First-principles data

r2SCAN gives orthorhombic Ge2 Ta1 V1 [#65] a V/N of 15 Å^3/atom. derived from the RPA on the spins' coupling (on r2SCAN+U's orbitals) gives triclinic Ag6 Mg1 Mo10 O33 [#1] (remark: too small to rank the orders) an energy gain of the best antiparallel spin arrangement over parallel alignment in the random phase approximation of 1 meV per magnetic atom. r2SCAN predicts that hexagonal C2 Rb2 [#189] has a calculated E_gap of 3.8 eV. r2SCAN gives the tetragonal Ir1 Mn3(111) surface [#139] a surface formation energy of 2.0 J/m².